Compound  Space group  System  Method  V/N [Å^3/atom]
Pb7SiC4  P3m1  at 2 GPa  rVV10  24
Ga2CaTe4  P-42m  -  PET-MAD-S 1.6 (machine-learned potential)  37
PbZn4Te5  I-4m2  -  MS0  31
AgH4WNTe4  I-4  -  DFT-LDA  20